First-principles data

Calculations on trigonal Ba$_{3}$CoPu$_{2}$O$_{9}$ (P$\bar{3}$m1) with r2SCAN+U yield a shortest Pu–O bond length of 2.08 Å, a shortest Co–O bond length of 2.11 Å and a shortest Ba–O bond length of 2.92 Å.